{"compound": "Zr2W2C3", "space_group": "Imm2", "method": "DFT (PBEsol)", "lowest optical phonon at the zone centre (negative if imaginary) [cm⁻¹]": 95.45, "electron-phonon coupling constant λ": 0.685, "electrons' mean free path at 300 K [nm]": 2.897}
{"compound": "In4P2AsSb", "space_group": "P3m1", "system": "at 4 GPa", "method": "GFN1-xTB (tight binding)", "lowest optical phonon at the zone centre (negative if imaginary) [cm⁻¹]": -32.23}
{"compound": "stannite-type Cu2CdSnSe4", "system": "ε_[001] = +4.5%, uniaxial", "method": "r2SCAN meta-GGA", "lowest optical phonon at the zone centre (negative if imaginary) [cm⁻¹]": 50.27}
{"compound": "VTaP2", "space_group": "P-3m1", "system": "keeping the VWP2 lattice", "method": "PET-OMat-S (machine-learned potential)", "lowest optical phonon at the zone centre (negative if imaginary) [cm⁻¹]": 196.6}
{"compound": "LiIrSe2", "space_group": "R-3m", "method": "MACE-MPA-0 (machine-learned potential)", "lowest optical phonon at the zone centre (negative if imaginary) [cm⁻¹]": 121.7}
{"compound": "Pd3Au", "space_group": "I4/mmm", "system": "at 8 GPa", "method": "EAM (force field)", "lowest optical phonon at the zone centre (negative if imaginary) [cm⁻¹]": 124.3}
{"compound": "Ta2Ti3Mn", "space_group": "R-3m", "method": "HSEsol", "lowest optical phonon at the zone centre (negative if imaginary) [cm⁻¹]": 135.3}
{"compound": "CoSn", "space_group": "P21/m", "system": "keeping the AuSn lattice", "method": "DFT (PBEsol)", "lowest optical phonon at the zone centre (negative if imaginary) [cm⁻¹]": 38.85}
{"compound": "Ca2SrCl6", "space_group": "P-62m", "method": "DFT (PBEsol)", "lowest optical phonon at the zone centre (negative if imaginary) [cm⁻¹]": -69.32, "mean electronic relative permittivity": 3.527, "long-wavelength refractive index (mean over directions)": 1.878, "birefringence (extraordinary less ordinary index)": -0.013}
{"compound": "SrO4", "space_group": "P2/m", "method": "DFT-LDA", "lowest optical phonon at the zone centre (negative if imaginary) [cm⁻¹]": 22.02}
{"compound": "RbKLiP", "space_group": "P63mc", "method": "HSE06 hybrid DFT", "lowest optical phonon at the zone centre (negative if imaginary) [cm⁻¹]": 26.83}
{"compound": "ZrRuFeSi", "space_group": "F-43m", "method": "r2SCAN meta-GGA", "lowest optical phonon at the zone centre (negative if imaginary) [cm⁻¹]": 239.1}